Computed values

SevenNet-l3i5 (machine-learned potential) predicts that IrPtCo2Cu2 (P3m1) (+0.5% uniaxial strain along [0001]) has a mean atomic volume of 13 Å3/atom.